Computed values

β-Ga2O3(010), hydroxylated, terminal OH 5.8 nm⁻², bridging OH 5.8 nm⁻², reaction O-H* + O-GaMe2* → (O)2GaMe* + CH4 (later ligand exchange; following O-H* + GaMe3 → O-GaMe2* + CH4; the grafted Ga is bonded to one O and one OH of the surface), 1.37 nm² simulation cell by HSE06-D3(BJ)//r2SCAN+rVV10 (remark: r2SCAN+rVV10 missed its lab check on barriers) => activation energy 0.83 eV, ΔE‡_rev (adsorbed products) 1.28 eV
the transition state of the gas-phase oxidative addition RhCl(CO) + H2O → RhH(OH)Cl(CO), triplet path by ωB97X-D3(BJ) => unsigned imaginary frequency ν_i 955 cm⁻¹, sum of Hirshfeld charges on the atoms of the first reactant 0.13 e, α minus β electron population on the first reactant's atoms 1.80
unpassivated silicon (100) in the p(2×2) tilted-dimer structure, O atom (bonded to C; one of 4 alike) of intact adsorbed Cr(CO)6, areal coverage of 0.85 per square nanometer by PBEsol ΔSCF on r2SCAN+rVV10 geometries (remark: its lab check passed, but had no case like this; less sure, as electrons probably drifted into a level that the hole pulls down) => O 1s BE (vs. E_vac of the adsorbate-free surface, one-point calibration to experiment) 538.52 eV
GaN:Ca (rock salt, 12.5 cation% Ca, 4.17% of N sites vacant for charge compensation), fully relaxed Ga42Ca6N46 supercell, one special quasi-random structure by HSE06 on r2SCAN+rVV10 geometries (remark: not checked against measurements) => ΔE_v relative to wurtzite (anion alignment) 0.09 eV, ΔE_c relative to wurtzite (anion-aligned) 1.01 eV
removal of one chlorine atom from an isolated TiCl2(OH)2 molecule to leave TiCl(OH)2 by PBE0-D3(BJ)//ωB97X-D3(BJ) (remark: not checked against measurements) => BDE at 0 K 4.01 eV
gaseous BiF5, name: bismuth pentafluoride by ωB97M-V//ωB97X-D3(BJ) (remark: not checked against measurements) => vertical ionization energy 15.02 eV, adiabatic ionization potential 13.55 eV
amorphous In-Zn oxide (In:Zn = 1:3), In atom (neighbours O at 2.07, 2.22, 2.27, 2.27 and 2.37 Å; H at 1.73 Å; nearest metal Zn at 2.90 Å; 1.73 Å from the defect) at an O vacancy holding one H (charge -1; as H on metal; the missing O was bonded to 3 In and 1 Zn; nearest metals In at 1.7 Å, Zn at 2.0 Å, Zn at 2.2 Å, Zn at 2.7 Å and Zn at 3.0 Å) by HSE06 on r2SCAN geometries (remark: such values missed their lab check, which had only other elements; a learned potential made the glass; it may ionize in a larger cell; metals trap two of the electrons, and in HSE06 such forms are almost never as stable as charge +1) => ¹¹⁵In NMR quadrupolar coupling parameter C_Q -441 MHz, quadrupolar asymmetry parameter η_Q 0.07
gas-phase dissociative ionization e⁻ + Cu(acac)(CNMe) → Cu(acac) + CNMe⁺ + 2 e⁻, CNMe: methyl isocyanide, acac: acetylacetonato by PBE0-D3(BJ)//ωB97X-D3(BJ) (remark: not checked against measurements) => E_th (thermochemical, 0 K) 13.05 eV
clean copper (111) surface, reaction Ru(EtCp)2 → C14H17Ru* + H* (by C-H scission; Ru(EtCp)2 = bis(ethylcyclopentadienyl)ruthenium) at a full inhibitor layer of butanethiol (bound by BuSH → C4H9S* + ½ H2; 6.1 per nm²), less one molecule per cell,, 1.48 nm² periodic slab model by r2SCAN+rVV10 (remark: not checked against measurements; an unconfirmed saddle) => TS energy relative to separated reactants 1.67 eV, activation energy from the adsorbed state 2.44 eV, increase in TS energy caused by the inhibitor, relative to the uninhibited surface, each at its best site 1.71 eV
anti-aligned HfSe2 bilayer with a lateral offset midway between those of AbC AcB and AbC BaC stacking, at 8 GPa vertical pressure, sites listed from the bottom up, capitals for anions by optB86b-vdW (remark: not checked against measurements; sensitive to the choice of valence shells) => ΔE (ΔH) relative to AbC AcB stacking 60.09 meV per unit cell, vdW gap d_vdW (atomic plane to atomic plane) 2.649 Å
amorphous 2:1:1 indium-gallium-zinc oxide, O atom (bonded to 1 In, 1 Ga and 2 Zn; 3.61 Å from the defect) at interstitial H (charge +1; as a hydroxyl; nearest metals Zn at 2.3 Å, Zn at 2.3 Å, In at 2.6 Å, Ga at 2.8 Å and In at 3.0 Å) by r²SCAN (remark: such values missed their lab check; a learned potential made the glass) => ¹⁷O quadrupolar coupling constant C_Q -1.48 MHz, quadrupolar asymmetry parameter η_Q 0.69
an isolated pair of neutral Ru and In atoms, lowest electronic state found by scalar-relativistic r2SCAN => energy spacing of the two most stable electronic configurations identified at an interatomic distance of 1.5 Å 0.74 eV, energy spacing of the two most stable electronic configurations identified at an interatomic distance of 1.6 Å 0.14 eV, energy spacing of the two most stable electronic configurations identified at an interatomic distance of 1.8 Å 0.05 eV, energy spacing of the two most stable electronic configurations identified at an interatomic distance of 2 Å 0.12 eV, energy spacing of the two most stable electronic configurations identified at an interatomic distance of 2.2 Å 0.19 eV, energy spacing of the two most stable electronic configurations identified at an interatomic distance of 2.4 Å 0.05 eV
porous organosilicate glass (SiCOH) with two methyl groups to three Si (modelled as Si27C18O45H54), one CH4 molecule, at one cell's bottleneck, centred 2.79 Å from the nearest atom of the undisturbed glass, closest contact H to H 2.40 Å, at the transition state by r2SCAN+rVV10 (remark: the glass is a bond-switching model; what the saddle joins is unconfirmed; one of the path's saddles is unconfirmed, so the barrier may be too low; a lower path may be missing; the top is approximate, as no saddle converged) => total Bader charge of the molecule 0.01 e, maximum bond length in the molecule 1.091 Å, largest shift in position of a host atom 0.22 Å, strain energy of the glass network 0.03 eV
amorphous SiO2 with 4.1 OH per nm², band of the torsion of OH bonded to Si (one mode per cell) at the reacting site before the step O-SiHCl2* + H2O → O-SiHCl(OH)* + HCl (earlier: SiHCl3 binds at O-H and loses Cl as HCl), 1.5 nm² cell by GGA-PBEsol (remark: not checked against measurements; one small patch, and a learned potential made the glass; less sure, as it couples to atoms that were held) => out-of-plane IR intensity per cell 2.4 km/mol
the reaction SiHI* → SiH* + I* on Si-terminated ZrSi2(021) (axes c < a < b) by harmonic transition-state theory on RPBE//rev-vdW-DF2 => 200 °C forward rate constant, log10(k/s⁻¹) 9.1, 300 °C forward rate constant, log10(k/s⁻¹) 9.7, 400 °C forward rate constant, log10(k/s⁻¹) 10.1, log10 of the reverse reaction rate per site in s⁻¹ at unit coverages and 300 °C 3.1
the reaction cyclo[CH2CH2CH2CH2CH]* → cyclo[CH2CH2CH2CHCH]* + H* on Ir(111) by RPBE//rev-vdW-DF2 => activation energy from the adsorbed reactant 0.38 eV
methyl-terminated OSG (SiCOH) with Me/Si ≈ 0.33 (Si30C10O55H30 cell), reaction Si-O + H2O → Si-OH + H-O of one molecule with one Si-O bond, for one 1.62 Å Si–O bond chosen for its low-energy transition state, attacked Si coordinated by 4 O, leaving O by 2 Si, Si–O–Si angle 122° by r2SCAN on r2SCAN+rVV10 geometries (remark: not checked against measurements; the glass is a bond-switching model) => energy of the pre-reaction complex relative to the gas-phase molecule and the bare glass -0.28 eV
ZrN (zirconium mononitride) (space group Fm-3m, No. 225), vacancy-mediated migration of Si, substitutional on the N site, paired with V_N by r²SCAN (remark: not checked against measurements; activation energies built on it missed their lab check) => migration energy for three-dimensional diffusion 3.36 eV, E_saddle,max (solute hops) − E_min (solute–vacancy pair) 3.36 eV
one He atom on free-standing monolayer h-BN with a six-atom hole (one ring) whose 6 rim atoms each carry one H by rev-vdW-DF2 on r2SCAN+rVV10 geometries (remark: r2SCAN+rVV10 missed its lab check on the few such cases measured; partly strain, at r2SCAN+rVV10's lattice constant) => energy at the translocation transition state relative to the isolated gas species and membrane 0.47 eV, activation energy for permeation from the physisorbed state 0.49 eV
gas-phase reaction Rh(EtCp)(CO)2 → Rh(EtCp)(CO) + CO by PBE0-D3(BJ) (remark: not checked against measurements; a ground state's spin is unsure) => molar reaction enthalpy at 298 K 236.1 kJ/mol, ΔS at 298 K and 1 bar 157 J/(mol K)
aqueous-phase oxidation, with HO2⁻ as the oxidant, of the germanium–silicon bond in the Ge(OSiH3)3-SiH3 cluster used to model SiGe under its native oxide, 3 extra explicit H2O, [etchant] = 1 M, multistep oxidation, not the lowest path found by r2SCAN-D4/SMD//B3LYP-D4 (remark: this method missed its lab check; rough, as a constrained structure stands in for a saddle; the vibrations don't confirm a saddle; ωB97M-V's barriers for Ge and SiGe are far above those from measured etch rates) => Gibbs energy of activation at 25 °C taken as the largest increase from the reactants or any preceding minimum 38.3 kJ/mol
β-silicon nitride, Fe_{i}, charge -2, spin 1, about Cs symmetry, nucleus: Si with 4 N at 1.79 to 1.89 Å and 1 Fe at 2.29 Å, 2.29 Å from the atom with the most spin, mean of 2 alike by PBEsol on HSE06 geometries => local spin population from Voronoi analysis -0.061 electrons
Si-N hydrolysis in Si(OSiH3)3-NHSiH3 (SiON cluster model, aqueous, H3PO4-assisted), 3 additional explicit H₂O, etchant at 1 mol L⁻¹, associative reaction path by r2SCAN-D4/SMD//B3LYP-D4 (remark: this method missed its lab check) => relative Gibbs energy of the pre-reactive complex (25 °C, separated reactants as zero) 24.6 kJ/mol, relative Gibbs energy of TS1 (Si-O formation, 25 °C, separated reactants taken as zero) 64.6 kJ/mol, Gibbs energy change from the separated reactants to the first intermediate (adduct) at 25 °C 43.8 kJ/mol, Gibbs free energy of the second transition state (H transfer) relative to the separated reactants at 25 °C 44.2 kJ/mol, free energy of intermediate 2 (an adduct) with respect to the isolated reactants at 25 °C 17.8 kJ/mol, G(TS3, Si-N breaking) − ΣG(isolated reactants) at 25 °C 26.8 kJ/mol
adsorbate-free Rh(111), Cl atom (bonded to 3 Rh of the surface) of the adsorbed product of the step HfCl4 → HfCl3* + Cl*, areal coverage of 1.01 per square nanometer by r2SCAN on r2SCAN+rVV10 geometries (remark: the product may have lower forms) => net Bader charge of the chlorine atom in the ground state -0.39 e, QTAIM charge of Cl in the presence of the core hole, including the hole's charge 0.00 e, Bader electrons gained by the adsorbate upon core-hole creation (overestimates the charge transfer) 0.66